[SCAN] orthorhombic ordered Na0.8K0.2I (Immm) (remark: doubtful: it includes the strain energy of another functional's geometry): formation enthalpy = -1.6 eV/atom
[LDA] trigonal LiRuF6 (P312): formation enthalpy = -2.3 eV/atom
[PBEsol] orthorhombic K4Na2Li2Te3Se (Fmm2): formation enthalpy = -1.0 eV/atom
[HSE06] orthorhombic In2Ga2AsBi3 (Pmm2): formation enthalpy = -0.1 eV/atom
[SCAN] rhombohedral NaAlSnPbO6 (R3): formation enthalpy = -2.0 eV/atom
[rVV10] trigonal HfV2S4Se2 (P-3m1): formation enthalpy = -1.1 eV/atom
[PET-OMat-S (machine-learned potential)] tetragonal Ti3NbRu4 (P4/mmm): formation enthalpy = -0.6 eV/atom
[MACE-MPA-0 (machine-learned potential)] orthorhombic CsKCaBrI3 (Imm2): formation enthalpy = -1.8 eV/atom
[TM] orthorhombic ReNiB2 (Amm2): formation enthalpy = -0.3 eV/atom
[HSE06] monoclinic GdYO2F2 (C2/m): formation enthalpy = -4.0 eV/atom
[MACE-MPA-0 (machine-learned potential)] TiMo2Ir (F-43m): formation enthalpy = -0.3 eV/atom
[r2SCAN] orthorhombic Ir2CuAgAl4 (C222): formation enthalpy = -0.6 eV/atom
[HSE06] rhombohedral MgZrP2 (R-3m) (remark: doubtful: it includes the strain energy of another functional's geometry): formation enthalpy = -1.0 eV/atom
[HSE06] orthorhombic Sr2Cu2Al (Immm): formation enthalpy = -0.2 eV/atom
[r²SCAN+SOC] cubic MgAgSn (F-43m): formation enthalpy = -0.2 eV/atom
[optB86b-vdW] rhombohedral FrOsF6 (R-3m) (remark: doubtful: it includes the strain energy of another functional's geometry): formation enthalpy = -2.2 eV/atom
[r²SCAN+D3(BJ)] rhombohedral Sc2Te2S (R-3m): formation enthalpy = -1.6 eV/atom
[r²SCAN+rVV10] orthorhombic WTiMo2Te8 (Pmm2): formation enthalpy = -0.3 eV/atom
[WC] Hf2CO (I41/amd): formation enthalpy = -1.9 eV/atom
[r²SCAN+rVV10+SOC] rhombohedral In4PAsSb2 (R3m): formation enthalpy = -0.2 eV/atom
[PBEsol+D3] trigonal RbLiTeF6 (P312): formation enthalpy = -2.6 eV/atom
[SevenNet-0 (machine-learned potential)] monoclinic MgZnHf4In6 (C2/m): formation enthalpy = -0.1 eV/atom
[r2SCAN] Nb2CSb MAX phase (P63/mmc): formation enthalpy = -0.5 eV/atom
[MS-PBEl] rhombohedral Mo2CrMn3 (R-3m) (remark: doubtful: the reference from which the result counts may be unsound): formation enthalpy = 0.1 eV/atom
[HSE06] orthorhombic SrYAgSe3 (Cmcm): formation enthalpy = -1.7 eV/atom
[r2SCAN] SrAuGa2Sn (Imm2): formation enthalpy = -0.5 eV/atom
[LDA] rhombohedral Cu2Pb3Se2Te3 (R3m) (remark: doubtful: it includes the strain energy of another functional's geometry): formation enthalpy = -0.1 eV/atom
[AM05] tetragonal LiAlSiSe4 (I-4): formation enthalpy = -0.8 eV/atom
[SCAN] LaLuPS (R3m) (remark: doubtful: it includes the strain energy of another functional's geometry): formation enthalpy = -2.1 eV/atom
[r2SCAN] hexagonal YLiO2 (P63/mmc): formation enthalpy = -3.1 eV/atom
[MACE-MPA-0 (machine-learned potential)] TiRu3 (P63/mmc): formation enthalpy = -0.2 eV/atom
[PBEsol] A15 Nb3Ir: formation enthalpy = -0.4 eV/atom